Calculations on the (100) surface of TiRh2Sn in I4/mmm (4.1 Å film) with r2SCAN+SOC yield an electronic density of states near the Fermi level (within about 0.2 eV) of 0.937 states/eV per atom. Calculations on titanium molybdenum silicide (TiMo2Si6) in C222 with DFT-PBEsol yield an electronic density of states near the Fermi level (within about 0.4 eV) of 0.363 states/eV per atom. Calculations on Hg_Ga in intermetallic HfTi2Ga2 in P4/mbm (12.5% Hg-doped) with DFT-PBEsol (remark: doubtful: the cells may differ in a second way, such as a distortion that only some of them made, so their differences needn't come from the stated change) yield an electronic density of states near the Fermi level (within about 0.4 eV) of 1.036 states/eV per atom. With MACE-MPA-0 (machine-learned potential), we obtain for GaIn2AsSb2 in I-4m2 an enthalpy of formation of -0.16 eV/atom. Calculations on the (10-11) surface of YFe6Si6 in P6/mmm (11.1 Å film) with DFT-r2SCAN yield a calculated E_gap of 0.00 eV. With rev-vdW-DF2, we obtain for a sheet of Nb2Mo3Se10 in Cm (2 layers) an electronic density of states near the Fermi level (within about 0.2 eV) of 0.266 states/eV per atom. Calculations on Co_Si (site 7 of 7) in Sn8Si7C in P1 (1 in every 14 substituted) with DFT-PBEsol yield an electronic density of states near the Fermi level (within about 0.4 eV) of 0.251 states/eV per atom. With MACE-MPA-0 (machine-learned potential), we obtain for P_Se (site 2 of 2) in In4S3Se3 in C2 (1 in every 9 substituted) a ΔE_sub of 1.40 eV. Calculations on the intermetallic CoPd4Al5 (1 1 0) surface in P4/mmm (4.2 Å slab) with DFT-HSE06 (remark: doubtful) yield a vacuum work function of 4.73 eV. With DFT-PBEsol, we obtain for the (1 1 0) surface plane of strontium lanthanum selenide (SrLa4Se5) in I4/mmm (9.1 Å slab) a surface formation energy of 0.54 J/m^2. With DFT-HSE06, we obtain for Pb5Se2Te3 in I4/mmm a calculated E_gap of 0.86 eV. With DFT-HSE06, we obtain for the (1 0 0) surface plane of lanthanum zinc silicide (LaZn3Si) in I4mm (8.3 Å slab) (remark: doubtful: it includes the strain energy of another functional's geometry) a surface formation energy of 1.24 J/m^2. With DFT-HSE06, we obtain for v_V^{0} in sodium nickel vanadium fluoride (Na2NiVF7) in Imma (supercell size: 44 atoms, reference: pure elements) (remark: not the ground state; doubtful: two programs disagree under PBEsol) a defect formation enthalpy ΔHf of 10.87 eV. Calculations on Ti_Co^{0} (site 2 of 2) in intermetallic TiCo4Al5 in P4/mmm (supercell size: 40 atoms, reference: pure elements) with rVV10 (remark: doubtful: it includes the strain energy of another functional's geometry) yield a defect formation enthalpy ΔHf of 2.30 eV. Calculations on V_Cd^{0} in magnesium cadmium zinc oxide (MgCdZn2O4) in R3m (32-atom supercell) with DFT-r2SCAN yield an average outward displacement of the defect's nearest neighbors of 0.117 Å and a maximum displacement of a host atom from its unrelaxed position of 0.125 Å. Calculations on V_Zn^{0} in intermetallic LaScZn4 in F-43m (supercell size: 24 atoms, reference: pure elements) with PET-OMat-S (machine-learned potential) yield a defect formation enthalpy ΔHf of 1.22 eV.